According to r2SCAN, Ga$_2$PdRhTi$_2$ (P$\bar{6}$m2) has a computed band gap of 0.0 eV.
According to HSE06, BrFGdH (R$\bar{3}$m) has a computed band gap of 5.4 eV.
According to HSE06, KRhSe$_3$U (Cmcm) has a computed band gap of 0.0 eV.
At the r2SCAN level, K2PdCl4F2 (I4/mmm) shows a computed band gap of 1.4 eV.
According to HSE06, CuMn2O4 (Imma) has a computed band gap of 1.5 eV.
At the r²SCAN+rVV10 level, CaCl$_4$CsLi (P2$_1$/m) shows a computed band gap of 5.8 eV.
At the HSE06 level, F$_4$KMoNaO$_2$ (P4/nmm) shows a computed band gap of 3.4 eV.
According to HSE06, InRb$_3$S$_6$Y$_2$ (C2/m) has a computed band gap of 3.0 eV.
At the HSE06 level, GaLiO$_8$Rh$_4$ (F$\bar{4}$3m) shows a computed band gap of 2.7 eV.
At the r2SCAN level, Rb2UO2Cl4·2H2O (P-1) shows a computed band gap of 2.6 eV.
According to HSE06, Br$_6$MgPb$_2$ (C2/m) has a computed band gap of 3.8 eV.
According to r²SCAN+U, Fe$_3$NaO$_{12}$V$_3$ (P1) has a computed band gap of 0.6 eV.